isolated slab of 10 cation layers cut parallel to the (010) plane of β-Ga₂O₃ (space group C2/m), orientation given for a 12.2 × 3.0 × 5.8 Å bulk cell, 2 × 2 nitrogen atoms replacing 2 × 3 oxygen atoms per 69 Å² cell on each face; r2SCAN+rVV10 (remark: not checked against measurements; it may have no barrier to the lower form; only metastable); average metal–nitrogen bond distance for N bonded to 3 cations on the side with the lower vacuum level 1.88 angstrom; average Bader charge QB of nitrogen with 3 neighbouring cations at the face where the vacuum level is lower -1.52 e; average metal–nitrogen bond distance for N bonded to 4 cations on the side with the lower vacuum level 1.99 angstrom; average Bader charge QB of nitrogen with 4 neighbouring cations at the face where the vacuum level is lower -1.58 e; average metal–oxygen bond distance for O bonded to 2 cations on the side with the lower vacuum level 1.80 angstrom; average Bader charge QB of oxygen with 2 neighbouring cations at the face where the vacuum level is lower -1.20 e